Relaxed structures from a DFT study of interstitial C near the interface of nitrided SiO2 on the polar faces of 4H-SiC

They can include metastable forms and reference structures, such as a clean host or a free molecule. Learned potentials proposed many of the starting structures, and made any amorphous part.

A periodic cell (C84H3N13O62Si122, charge +2), relaxed in r2SCAN:
284
Lattice="11.0972 0 0 -0.4268 11.089 0 -0.4669 -0.38 26.8402" pbc="T T T"
Si 5.04 7.819 0.433
C 7.992 0.706 0.538
C 6.402 6.442 0.535
C 3.206 7.249 0.49
C 2.025 2.053 0.703
C 0.185 7.951 0.675
N 5.417 9.586 0.696
C 10.132 2.944 0.783
N 5.005 1.366 0.921
N 4.192 4.269 0.948
C 1.213 5.053 0.861
N 8.377 8.789 0.863
N 2.45 10.246 0.92
N 10.544 10.971 0.894
N 7.093 3.596 0.977
N 9.25 5.819 1.001
Si 7.118 10.013 1.208
Si 1.572 0.327 1.349
Si 9.732 1.142 1.297
Si 6.684 1.892 1.347
Si 3.751 2.574 1.348
Si 8.052 7.076 1.347
Si 1.992 8.55 1.284
Si 10.048 9.296 1.294
Si 4.13 10.753 1.316
Si 0.762 3.326 1.417
Si 8.78 4.128 1.424
Si 5.836 4.764 1.391
Si 2.951 5.5 1.383
Si -0.158 6.247 1.456
C 4.992 7.724 2.265
C 1.58 0.375 3.241
C 9.684 1.14 3.204
C 6.711 1.85 3.239
C 3.715 2.593 3.247
C 7.966 7.055 3.249
C 1.998 8.491 3.21
C 10.116 9.24 3.205
C 7.116 10.028 3.166
C 4.153 10.721 3.226
C 0.742 3.332 3.284
C 8.828 4.09 3.292
C 5.856 4.838 3.28
C 2.888 5.571 3.273
C -0.115 6.286 3.308
C 4.988 7.784 3.521
Si 8.847 10.505 3.846
Si 6.277 0.145 3.891
Si 3.282 0.881 3.887
Si 0.3 1.605 3.887
Si 8.409 2.355 3.894
Si 5.432 3.075 3.896
Si 2.441 3.817 3.91
Si 10.546 4.559 3.925
Si 7.56 5.324 3.927
Si 1.587 6.784 3.916
Si 9.702 7.533 3.9
Si 0.706 9.743 3.872
Si 4.544 5.905 4.012
Si 6.864 8.355 3.957
Si 3.585 9.126 3.968
C 8.833 10.483 5.749
C 6.275 0.137 5.785
C 3.293 0.875 5.779
C 0.302 1.605 5.774
C 8.413 2.352 5.782
C 5.435 3.096 5.783
C 2.446 3.836 5.79
C 10.549 4.568 5.799
C 7.556 5.326 5.803
C 4.576 6.045 5.842
C 1.589 6.79 5.8
C 9.685 7.534 5.785
C 6.712 8.29 5.808
C 3.695 9.019 5.816
C 0.724 9.733 5.768
Si 1.58 0.371 6.406
Si 9.692 1.114 6.404
Si 6.712 1.864 6.428
Si 3.728 2.604 6.419
Si 0.733 3.333 6.417
Si 8.837 4.081 6.418
Si 2.854 5.554 6.45
Si -0.131 6.299 6.421
Si 7.995 7.035 6.449
Si 10.113 9.258 6.419
Si 7.135 10.022 6.439
Si 4.144 10.753 6.447
Si 5.868 4.807 6.457
Si 4.993 7.785 6.453
Si 1.983 8.509 6.455
C 1.586 0.366 8.279
C 9.691 1.106 8.275
C 6.708 1.865 8.31
C 3.734 2.606 8.29
C 0.737 3.338 8.289
C 8.829 4.09 8.283
C 5.852 4.82 8.326
C 2.875 5.562 8.31
C -0.133 6.31 8.29
C 7.983 7.045 8.323
C 4.993 7.78 8.321
C 2.002 8.512 8.334
C 10.118 9.261 8.305
C 7.128 10 8.314
C 4.141 10.733 8.324
Si -0.115 -0.103 8.947
Si 2.035 2.081 8.899
Si 10.096 2.839 8.88
Si 1.159 5.094 8.909
Si 7.99 0.636 8.953
Si 5 1.374 8.958
Si 7.137 3.592 8.957
Si 4.144 4.325 8.968
Si 9.271 5.802 8.952
Si 6.275 6.546 8.967
Si 3.285 7.28 8.979
Si 0.287 8.022 8.97
Si 8.416 8.775 8.958
Si 5.422 9.501 8.969
Si 2.428 10.24 8.973
C 10.088 2.838 10.724
C -0.107 -0.094 10.845
C 7.991 0.637 10.841
C 4.995 1.371 10.844
C 2.046 2.071 10.755
C 7.142 3.599 10.842
C 1.165 5.109 10.762
C 9.274 5.803 10.845
C 8.417 8.782 10.843
C 4.148 4.33 10.866
C 6.277 6.548 10.851
C 3.281 7.273 10.873
C 0.28 8.02 10.869
C 5.416 9.487 10.858
C 2.425 10.233 10.874
Si 0.734 3.336 11.171
Si 1.591 0.399 11.52
Si 9.713 1.147 11.456
Si 6.702 1.876 11.462
Si 3.705 2.603 11.482
Si 8.869 4.066 11.459
Si 5.867 4.823 11.499
Si 2.845 5.542 11.508
Si -0.12 6.278 11.509
Si 7.993 7.051 11.457
Si 4.988 7.754 11.514
Si 1.986 8.5 11.505
Si 10.121 9.285 11.495
Si 7.123 10.003 11.475
Si 4.142 10.731 11.481
C 0.736 3.331 12.892
C 9.729 1.174 13.349
C 6.687 1.887 13.325
C 8.001 7.062 13.315
C 3.691 2.614 13.384
C 8.905 4.054 13.372
C 5.906 4.835 13.406
C 2.827 5.506 13.437
C 4.971 7.726 13.428
C 1.972 8.491 13.382
C 10.116 9.317 13.398
C 7.114 10.012 13.356
C 4.141 10.717 13.365
C 1.595 0.42 13.503
C -0.125 6.257 13.455
Si 0.361 1.842 13.919
Si 8.409 2.362 13.946
Si 2.216 3.739 13.909
Si -0.37 4.386 13.922
Si 7.665 5.334 13.943
Si 3.688 8.988 13.945
Si 6.26 0.163 13.967
Si 3.337 0.891 14.024
Si 5.425 3.13 14.008
Si 9.681 7.588 13.974
Si 6.702 8.267 13.991
Si 8.808 10.558 13.966
Si 4.552 5.966 14.071
Si 1.572 6.739 14.096
Si 0.723 9.748 14.088
C 0.74 3.303 15.214
H 6.712 8.259 15.471
O 3.641 0.969 15.646
O 8.393 2.196 15.583
O 7.954 5.459 15.554
O 3.495 8.953 15.566
O 8.558 10.744 15.599
N 6.307 0.412 15.708
O 4.544 5.68 15.707
N 9.51 7.784 15.682
N 5.376 3.105 15.766
N 0.745 9.435 15.833
N 1.644 6.806 15.869
Si 7.928 0.76 16.216
Si 5.06 1.465 16.311
H 0.725 3.278 16.303
Si 2.145 8.447 16.311
Si 8.992 6.327 16.445
Si 5.01 4.499 16.745
O 10.366 5.451 16.702
Si -0.614 8.782 16.713
Si 0.621 6.26 17.176
O 6.124 5.184 17.713
O 0.042 7.688 17.734
O 7.923 0.88 17.796
O 8.232 6.782 17.767
O 2.611 8.427 17.837
O 9.765 9.697 17.837
O 4.908 1.512 17.926
O 3.922 3.932 17.85
Si 6.875 6.359 18.522
O 1.179 5.657 18.598
O 5.964 7.688 18.704
Si 4.008 2.59 18.768
O 0.294 0.653 18.852
O 2.528 2 19.014
Si 10.019 10.471 19.226
Si 7.633 0.389 19.298
O 6.034 10.352 19.35
Si 2.487 8.858 19.373
O 2.091 10.424 19.393
Si 1.735 0.74 19.593
O 9.014 -0.244 19.81
Si 5.546 8.846 19.755
O 7.43 5.806 19.93
Si 0.693 6.384 20
O 3.96 8.777 20.026
O 10.153 6.222 20.098
O 1.448 7.836 20.104
O 7.425 1.732 20.176
O 4.671 2.804 20.223
O -0.373 9.787 20.561
Si 8.814 5.525 20.714
O 8.936 3.903 20.86
O 1.427 0.843 21.2
O 6.252 8.462 21.162
Si 7.947 2.717 21.358
O 1.198 5.645 21.368
Si 5.156 2.579 21.736
Si 0.213 10.643 21.826
O 6.568 3.353 21.965
O 5.433 1.028 22.155
O 8.579 6.151 22.184
O 7.552 10.523 22.16
O 8.725 1.879 22.518
Si 6.64 9.248 22.497
O 3.993 3.072 22.742
O 10.534 -0.001 22.789
O 1.265 9.863 22.799
Si 8.995 0.357 23
Si 1.34 5.763 22.954
O 5.334 9.767 23.306
Si 7.737 6.678 23.421
O 2.536 6.827 23.364
O 7.468 8.256 23.436
Si 5.289 0.207 23.538
O 1.819 4.339 23.521
O 6.267 5.946 23.53
O 0.005 6.206 23.758
O 3.733 0.176 23.902
Si 3.169 3.617 23.994
Si 2.034 10.326 24.147
O 8.643 0.038 24.574
O 4.181 4.676 24.724
O 8.614 6.452 24.74
O 6.139 0.87 24.778
Si 5.332 5.777 24.805
Si 2.896 7.449 24.785
O 2.567 8.996 24.911
O 1.514 0.097 25.133
O 2.647 2.515 25.058
Si 10.131 6.06 25.054
O -0.058 2.135 25.198
O 4.524 7.226 25.236
O 8.26 2.397 25.35
O 10.034 4.475 25.437
Si 7.606 0.885 25.491
Si 1.42 1.628 25.66
Si 9.742 2.92 25.794
O 2.201 6.614 25.999
O 6.319 5.588 26.071
O -0.407 7.194 26.113
H 0.781 4.676 26.611

A periodic cell (C84H3N13O62Si122, charge +2), relaxed in r2SCAN:
284
Lattice="11.0972 0 0 -0.4268 11.089 0 -0.4669 -0.38 26.8402" pbc="T T T"
Si 5.033 7.817 0.432
C 7.987 0.702 0.538
C 6.397 6.439 0.536
C 3.201 7.245 0.489
C 2.02 2.049 0.702
C 0.18 7.947 0.675
N 5.412 9.582 0.695
C 10.127 2.94 0.783
N 5 1.362 0.92
N 4.187 4.265 0.948
C 1.208 5.049 0.861
N 8.372 8.785 0.863
N 2.446 10.242 0.92
N 10.539 10.968 0.894
N 7.088 3.592 0.977
N 9.245 5.816 1.001
Si 7.114 10.009 1.208
Si 1.567 0.323 1.349
Si 9.727 1.138 1.297
Si 6.68 1.888 1.347
Si 3.746 2.571 1.347
Si 8.047 7.073 1.347
Si 1.987 8.546 1.283
Si 10.044 9.292 1.294
Si 4.125 10.75 1.315
Si 0.757 3.322 1.417
Si 8.775 4.124 1.424
Si 5.831 4.761 1.39
Si 2.946 5.496 1.382
Si -0.163 6.243 1.455
C 4.984 7.721 2.265
C 1.575 0.371 3.24
C 9.679 1.136 3.204
C 6.707 1.846 3.238
C 3.711 2.589 3.246
C 7.962 7.051 3.249
C 1.994 8.487 3.209
C 10.112 9.236 3.205
C 7.112 10.024 3.166
C 4.149 10.718 3.225
C 0.738 3.328 3.284
C 8.824 4.087 3.292
C 5.851 4.834 3.279
C 2.884 5.567 3.273
C -0.12 6.282 3.307
C 4.986 7.779 3.521
Si 8.842 10.501 3.846
Si 6.273 0.141 3.89
Si 3.277 0.877 3.887
Si 0.295 1.601 3.887
Si 8.405 2.351 3.894
Si 5.427 3.071 3.896
Si 2.436 3.813 3.909
Si 10.541 4.554 3.924
Si 7.556 5.32 3.927
Si 1.583 6.78 3.915
Si 9.697 7.529 3.9
Si 0.702 9.739 3.872
Si 4.54 5.9 4.012
Si 6.859 8.351 3.957
Si 3.58 9.121 3.966
C 8.828 10.479 5.749
C 6.27 0.134 5.785
C 3.289 0.871 5.779
C 0.297 1.602 5.773
C 8.409 2.348 5.782
C 5.431 3.092 5.783
C 2.442 3.832 5.79
C 10.544 4.564 5.798
C 7.551 5.322 5.803
C 4.571 6.041 5.841
C 1.585 6.787 5.799
C 9.681 7.53 5.785
C 6.708 8.286 5.808
C 3.691 9.015 5.815
C 0.72 9.73 5.767
Si 1.576 0.367 6.406
Si 9.688 1.11 6.403
Si 6.708 1.86 6.428
Si 3.724 2.6 6.419
Si 0.729 3.329 6.416
Si 8.833 4.077 6.417
Si 2.85 5.55 6.449
Si -0.135 6.295 6.421
Si 7.991 7.031 6.449
Si 10.109 9.254 6.418
Si 7.131 10.018 6.439
Si 4.14 10.749 6.446
Si 5.863 4.803 6.456
Si 4.989 7.781 6.453
Si 1.979 8.505 6.455
C 1.582 0.362 8.278
C 9.687 1.102 8.275
C 6.704 1.861 8.309
C 3.73 2.602 8.29
C 0.733 3.334 8.288
C 8.825 4.086 8.283
C 5.848 4.816 8.325
C 2.871 5.558 8.309
C -0.138 6.306 8.29
C 7.979 7.041 8.323
C 4.989 7.776 8.32
C 1.998 8.508 8.333
C 10.114 9.258 8.305
C 7.124 9.996 8.314
C 4.137 10.729 8.323
Si -0.119 -0.107 8.946
Si 2.031 2.077 8.899
Si 10.092 2.835 8.88
Si 1.155 5.09 8.909
Si 7.986 0.632 8.953
Si 4.996 1.37 8.958
Si 7.133 3.588 8.957
Si 4.14 4.322 8.967
Si 9.267 5.798 8.952
Si 6.271 6.542 8.967
Si 3.28 7.276 8.979
Si 0.283 8.018 8.97
Si 8.412 8.772 8.958
Si 5.418 9.497 8.969
Si 2.424 10.236 8.973
C 10.084 2.834 10.723
C -0.111 -0.098 10.845
C 7.986 0.633 10.841
C 4.991 1.367 10.843
C 2.042 2.067 10.754
C 7.138 3.596 10.841
C 1.161 5.105 10.761
C 9.269 5.799 10.844
C 8.413 8.778 10.842
C 4.144 4.326 10.865
C 6.272 6.544 10.85
C 3.277 7.269 10.873
C 0.276 8.016 10.869
C 5.412 9.483 10.857
C 2.421 10.229 10.873
Si 0.73 3.332 11.17
Si 1.587 0.395 11.52
Si 9.708 1.143 11.455
Si 6.698 1.872 11.462
Si 3.701 2.599 11.481
Si 8.865 4.062 11.459
Si 5.863 4.819 11.498
Si 2.841 5.538 11.508
Si -0.123 6.274 11.509
Si 7.989 7.047 11.456
Si 4.984 7.75 11.514
Si 1.982 8.496 11.505
Si 10.116 9.281 11.495
Si 7.119 9.999 11.475
Si 4.138 10.727 11.481
C 0.732 3.327 12.892
C 9.725 1.171 13.348
C 6.683 1.883 13.325
C 7.997 7.058 13.315
C 3.687 2.61 13.384
C 8.901 4.05 13.371
C 5.902 4.831 13.406
C 2.823 5.503 13.437
C 4.967 7.722 13.428
C 1.968 8.487 13.382
C 10.112 9.313 13.398
C 7.109 10.008 13.356
C 4.137 10.713 13.364
C 1.591 0.416 13.503
C -0.129 6.253 13.455
Si 0.357 1.838 13.918
Si 8.405 2.358 13.945
Si 2.212 3.736 13.909
Si -0.374 4.383 13.922
Si 7.661 5.33 13.942
Si 3.684 8.985 13.944
Si 6.255 0.159 13.967
Si 3.332 0.887 14.023
Si 5.421 3.126 14.008
Si 9.676 7.584 13.973
Si 6.698 8.263 13.991
Si 8.803 10.554 13.965
Si 4.548 5.962 14.071
Si 1.568 6.736 14.096
Si 0.718 9.745 14.087
C 0.736 3.299 15.213
H 6.708 8.255 15.471
O 3.636 0.965 15.646
O 8.388 2.193 15.583
O 7.95 5.455 15.554
O 3.491 8.949 15.566
O 8.554 10.74 15.598
N 6.302 0.408 15.708
O 4.54 5.677 15.707
N 9.506 7.78 15.681
N 5.371 3.101 15.766
N 0.739 9.432 15.832
N 1.64 6.803 15.869
Si 7.924 0.756 16.216
Si 5.055 1.461 16.311
H 0.721 3.273 16.302
Si 2.14 8.445 16.311
Si 8.989 6.323 16.444
Si 5.006 4.495 16.746
O 10.363 5.447 16.701
Si -0.619 8.779 16.712
Si 0.617 6.258 17.176
O 6.122 5.18 17.712
O 0.038 7.685 17.734
O 7.919 0.876 17.796
O 8.23 6.776 17.767
O 2.604 8.431 17.837
O 9.758 9.693 17.836
O 4.903 1.508 17.926
O 3.919 3.928 17.851
Si 6.872 6.354 18.521
O 1.175 5.654 18.598
O 5.962 7.684 18.701
O 0.296 0.645 18.847
Si 4.006 2.587 18.77
O 2.526 1.998 19.02
Si 10.016 10.467 19.224
Si 7.631 0.386 19.298
O 6.033 10.347 19.349
Si 2.485 8.856 19.375
O 2.093 10.424 19.406
Si 1.732 0.738 19.596
O 9.014 -0.243 19.81
Si 5.545 8.841 19.753
O 7.426 5.804 19.931
Si 0.689 6.382 20
O 3.958 8.77 20.025
O 10.149 6.22 20.097
O 1.445 7.833 20.104
O 7.421 1.728 20.175
O 4.672 2.801 20.223
O -0.376 9.782 20.559
Si 8.81 5.522 20.714
O 8.933 3.899 20.856
O 1.413 0.842 21.202
O 6.25 8.457 21.16
Si 7.947 2.712 21.357
O 1.193 5.642 21.367
Si 5.156 2.574 21.737
Si 0.207 10.638 21.825
O 6.568 3.346 21.968
O 5.431 1.022 22.154
O 8.576 6.142 22.185
O 7.544 10.521 22.159
O 8.729 1.874 22.514
Si 6.636 9.244 22.495
O 3.993 3.065 22.744
O 10.527 -0.017 22.791
O 1.263 9.86 22.796
Si 8.99 0.352 23
Si 1.336 5.758 22.953
O 5.33 9.761 23.306
Si 7.734 6.674 23.42
O 2.532 6.822 23.363
O 7.468 8.253 23.432
Si 5.286 0.202 23.537
O 1.816 4.333 23.516
O 6.263 5.944 23.529
O 0.002 6.2 23.759
O 3.729 0.173 23.9
Si 3.166 3.612 23.993
Si 2.03 10.322 24.145
O 8.637 0.034 24.573
O 4.176 4.673 24.722
O 8.61 6.449 24.74
O 6.135 0.865 24.777
Si 5.327 5.775 24.804
Si 2.891 7.446 24.784
O 2.562 8.993 24.91
O 1.511 0.094 25.131
O 2.643 2.512 25.058
Si 10.127 6.056 25.054
O -0.063 2.131 25.197
O 4.519 7.224 25.236
O 8.255 2.393 25.349
O 10.029 4.471 25.438
Si 7.601 0.881 25.491
Si 1.416 1.625 25.659
Si 9.737 2.916 25.794
O 2.196 6.61 25.997
O 6.313 5.587 26.071
O -0.412 7.19 26.113
H 0.777 4.672 26.61

A periodic cell (C84H3N13O62Si122, charge +2), relaxed in r2SCAN:
284
Lattice="11.0972 0 0 -0.4268 11.089 0 -0.4669 -0.38 26.8402" pbc="T T T"
C 8.036 0.709 0.588
C 2.073 2.075 0.724
C 6.384 6.56 0.725
C 0.388 8.105 0.739
C 10.174 2.946 0.825
N 5.063 1.409 0.943
C 1.269 5.089 0.855
N 8.461 8.815 0.906
N 5.479 9.594 0.909
N 10.608 10.998 0.932
N 7.151 3.639 0.975
N 4.24 4.315 0.985
N 9.319 5.855 0.986
N 2.53 10.288 0.984
C 3.407 7.337 1.068
Si 7.176 10.038 1.297
Si 1.638 0.357 1.406
Si 9.776 1.152 1.352
Si 6.737 1.931 1.375
Si 3.808 2.612 1.375
Si 0.813 3.349 1.437
Si 8.829 4.157 1.44
Si 5.899 4.808 1.432
Si 3.006 5.533 1.445
Si 8.107 7.104 1.392
Si 5.129 7.905 1.355
Si 2.119 8.629 1.448
Si 10.106 9.345 1.356
Si 4.216 10.8 1.401
Si -0.107 6.258 1.459
C 9.736 1.163 3.242
C 10.181 9.277 3.243
C 7.192 10.058 3.215
C 1.634 0.413 3.281
C 6.766 1.893 3.259
C 3.763 2.622 3.268
C 0.796 3.367 3.299
C 8.886 4.125 3.301
C 5.909 4.868 3.299
C 2.931 5.593 3.326
C -0.056 6.341 3.3
C 8.033 7.084 3.271
C 5.061 7.812 3.279
C 2.065 8.548 3.318
C 4.206 10.769 3.281
Si 6.338 0.177 3.908
Si 3.345 0.904 3.921
Si 0.35 1.639 3.911
Si 8.46 2.389 3.91
Si 5.478 3.124 3.911
Si 2.501 3.848 3.932
Si 10.599 4.597 3.926
Si 7.608 5.36 3.931
Si 4.64 6.09 3.935
Si 1.649 6.824 3.941
Si 9.739 7.573 3.919
Si 6.781 8.333 3.897
Si 3.781 9.054 3.929
Si 0.77 9.786 3.924
Si 8.891 10.524 3.885
C 6.327 0.171 5.802
C 3.339 0.905 5.807
C 0.347 1.641 5.794
C 8.46 2.385 5.796
C 5.479 3.126 5.796
C 2.493 3.865 5.81
C 10.596 4.607 5.802
C 7.603 5.356 5.809
C 4.626 6.092 5.814
C 1.633 6.822 5.82
C 9.735 7.567 5.8
C 6.749 8.313 5.794
C 3.765 9.04 5.816
C 0.773 9.771 5.806
C 8.884 10.512 5.779
Si 1.628 0.408 6.424
Si 9.736 1.144 6.415
Si 6.755 1.894 6.434
Si 3.776 2.631 6.429
Si 0.778 3.368 6.422
Si 8.88 4.117 6.418
Si 5.9 4.852 6.438
Si 2.921 5.591 6.436
Si -0.084 6.335 6.428
Si 8.029 7.075 6.438
Si 5.046 7.813 6.444
Si 10.16 9.288 6.436
Si 7.177 10.034 6.432
Si 4.192 10.767 6.443
Si 2.054 8.546 6.451
C 1.623 0.397 8.296
C 9.728 1.135 8.288
C 6.746 1.894 8.319
C 3.772 2.634 8.302
C 0.773 3.368 8.297
C 8.868 4.12 8.288
C 5.889 4.851 8.32
C 2.916 5.593 8.308
C -0.095 6.339 8.299
C 8.021 7.074 8.324
C 5.034 7.807 8.327
C 2.045 8.542 8.339
C 10.157 9.289 8.321
C 7.166 10.024 8.318
C 4.18 10.76 8.33
Si 2.072 2.111 8.904
Si 10.131 2.867 8.884
Si 1.2 5.124 8.903
Si 9.307 5.832 8.95
Si -0.079 -0.075 8.954
Si 8.025 0.659 8.954
Si 5.038 1.397 8.959
Si 7.173 3.622 8.952
Si 4.184 4.355 8.962
Si 6.312 6.574 8.961
Si 3.327 7.309 8.974
Si 0.33 8.051 8.97
Si 8.451 8.801 8.958
Si 5.459 9.525 8.968
Si 2.468 10.267 8.974
C 10.113 2.865 10.731
C 8.019 0.662 10.847
C 5.024 1.396 10.848
C 2.073 2.099 10.762
C 7.17 3.626 10.843
C 1.191 5.135 10.759
C 9.3 5.828 10.846
C 8.445 8.808 10.845
C -0.08 -0.065 10.854
C 4.176 4.357 10.863
C 6.303 6.573 10.851
C 3.309 7.302 10.873
C 0.309 8.047 10.871
C 5.445 9.513 10.862
C 2.453 10.262 10.878
Si 0.757 3.366 11.171
Si 1.616 0.426 11.524
Si 9.736 1.175 11.464
Si 6.73 1.903 11.463
Si 3.73 2.631 11.479
Si 8.893 4.093 11.464
Si 5.89 4.85 11.494
Si 2.868 5.57 11.496
Si -0.095 6.305 11.503
Si 8.016 7.077 11.452
Si 5.012 7.781 11.514
Si 2.011 8.529 11.504
Si 10.146 9.313 11.494
Si 7.149 10.027 11.476
Si 4.168 10.756 11.482
C 0.755 3.354 12.893
C 6.711 1.907 13.327
C 8.019 7.084 13.308
C 9.749 1.198 13.362
C 3.709 2.636 13.38
C 8.923 4.074 13.384
C 5.92 4.853 13.401
C 2.838 5.531 13.414
C -0.106 6.28 13.445
C 4.989 7.747 13.432
C 1.991 8.518 13.382
C 10.137 9.342 13.396
C 7.137 10.031 13.358
C 4.161 10.737 13.366
C 1.614 0.443 13.507
Si 0.382 1.868 13.926
Si 2.234 3.767 13.905
Si -0.352 4.414 13.927
Si 7.672 5.358 13.933
Si 6.281 0.181 13.963
Si 3.353 0.912 14.023
Si 8.427 2.382 13.967
Si 5.441 3.146 14.002
Si 9.698 7.613 13.959
Si 6.721 8.287 13.992
Si 3.705 9.01 13.953
Si 8.828 10.578 13.973
Si 4.555 5.982 14.056
Si 1.588 6.767 14.076
Si 0.737 9.772 14.094
C 0.766 3.334 15.216
O 7.928 5.494 15.544
H 6.733 8.278 15.472
O 3.651 0.977 15.646
O 8.402 2.2 15.607
O 3.5 8.968 15.575
O 8.579 10.756 15.609
N 6.322 0.415 15.701
O 4.476 5.657 15.678
N 9.512 7.816 15.661
N 5.381 3.103 15.754
N 1.644 6.829 15.843
N 0.747 9.456 15.843
Si 7.936 0.757 16.233
Si 5.077 1.464 16.301
H 0.756 3.309 16.305
Si 2.146 8.463 16.316
Si 8.971 6.368 16.416
O 10.335 5.469 16.639
Si 4.975 4.49 16.714
Si -0.619 8.795 16.711
Si 0.599 6.263 17.11
O 6.091 5.226 17.611
O 8.209 6.854 17.726
O 0.035 7.678 17.715
O 7.892 0.83 17.818
O 3.928 3.908 17.85
O 2.599 8.435 17.846
O 4.943 1.497 17.916
O 9.73 9.666 17.852
O 1.145 5.597 18.499
Si 6.89 6.309 18.475
O 0.328 0.595 18.788
Si 4.029 2.56 18.758
O 6.008 7.613 18.841
O 2.555 1.945 18.977
Si 10.021 10.458 19.224
Si 7.633 0.367 19.337
Si 2.479 8.804 19.4
O 6.072 10.289 19.452
O 2.093 10.375 19.48
Si 1.743 0.709 19.573
O 7.515 5.481 19.699
O 9.044 -0.203 19.84
Si 0.703 6.274 19.927
Si 5.554 8.786 19.857
O 3.955 8.713 20.048
O 1.443 7.733 20.085
O 7.427 1.725 20.201
O 4.685 2.754 20.216
O 10.166 6.141 20.157
O -0.372 9.788 20.567
Si 8.781 5.447 20.686
O 8.97 3.865 21.059
O 1.364 0.898 21.157
O 1.307 5.388 21.167
O 6.187 8.388 21.295
Si 7.925 2.673 21.428
Si 5.145 2.553 21.741
Si 0.198 10.686 21.81
O 8.195 6.276 21.945
O 6.543 3.353 21.985
O 5.486 1.019 22.191
O 7.641 10.333 22.226
O 8.627 1.773 22.585
Si 6.636 9.151 22.63
O 3.926 3.025 22.688
Si 1.218 5.622 22.741
O 10.544 0.011 22.819
O 1.297 9.953 22.754
Si 8.988 0.269 23.056
O 1.874 7.059 23.153
O -0.332 5.658 23.259
Si 7.375 6.502 23.293
O 5.35 9.77 23.392
O 5.853 5.971 23.519
Si 5.313 0.212 23.583
O 2.01 4.532 23.605
O 7.36 8.086 23.603
O 3.747 0.245 23.902
Si 3.22 3.548 24.022
Si 2.053 10.387 24.112
O 8.265 5.721 24.39
O 8.628 -0.051 24.626
Si 9.828 5.59 24.553
Si 2.426 7.485 24.586
O 6.141 0.846 24.841
O 2.577 9.035 24.809
O 4.362 4.291 24.897
Si 5.023 5.756 24.891
O 2.525 2.464 24.981
O 3.77 6.779 25.038
O 1.532 0.034 25.181
O -0.11 1.939 25.239
O 8.254 2.317 25.39
O 10.1 4.284 25.409
O 10.143 6.963 25.517
Si 7.604 0.813 25.552
Si 1.401 1.56 25.697
O 1.247 7.034 25.724
Si 9.739 2.764 25.844
O 6.021 6.069 26.128
C 0.074 7.297 26.211
H 0.832 4.676 26.604
